First-principles data

SiO2 on the (0001) and (000-1) surfaces of 4H-SiC, O vacancy (charge 0; 2.7 Å into the amorphous SiO2 from the interface at the Si face (0001) of 4H-SiC; nearest its centre are Si at 1.3 Å, Si at 1.4 Å and O at 2.3 Å) in a stack by PBEsol on HSE06 geometries (remark: atoms' shifts narrowly missed their lab check; one small model of the interface) → initial-state Si 2p core-level shift (CLS) in binding energy due to the defect for a single atom at 3.8 Å from its centre (higher in value of 2 inequivalent sites there) 0.09 eV